Computed values

formula; theory; density of states within about 0.2 eV of the Fermi level [states/eV per atom]; mean Fermi velocity [10⁵ m/s]
1T-RhTe2; PBEsol; 0.532; 6.531